| Compound | Symmetry | System | Method | Result |
|---|---|---|---|---|
| A15 Ti3Ir | Pm-3n | - | r2SCAN | min. optical phonon freq. at Γ (imag. as negative) 97.80 cm-1 |
| cadmium mercury zinc telluride CdHgZnTe3 | Pmm2 | - | r2SCAN | min. optical phonon freq. at Γ (imag. as negative) 21.54 cm-1; Tr(κL)/3 at room temperature 1.509 W/mK; orientation-averaged phonon thermal conductivity at room temperature for isotopically pure material 1.518 W/mK |
| pyrochlore Lu2Ti2O7 | Fd-3m | +1% axial strain along [001] at fixed cross-section | PBEsol | min. optical phonon freq. at Γ (imag. as negative) -47.41 cm-1; average ε∞ 6.096; zero-frequency electronic refractive index (directional average) 2.469; optical anisotropy Δn (ne − no) 0.009 |
| MgHg2S3 | Cc | +1.2% uniaxial strain along [010] | MACE-MPA-0 (machine-learned potential) | min. optical phonon freq. at Γ (imag. as negative) 26.93 cm-1 |